Calculated properties

HSE06 on r2SCAN geometries run on amorphous InGaZnO4 with a low mass density of 5.24 g cm⁻³, O atom (bonded to 2 In and 2 Zn; 2.65 Å from the defect) at interstitial H (charge -1; as H on metal; nearest metals In at 1.8 Å, Zn at 2.0 Å, Zn at 2.4 Å, Zn at 2.5 Å and In at 3.2 Å) (remark: such values missed their lab check; a learned potential made the glass; usually not the lowest form at this charge) finished: ¹⁷O quadrupole coupling constant (C_Q) = -2.05 MHz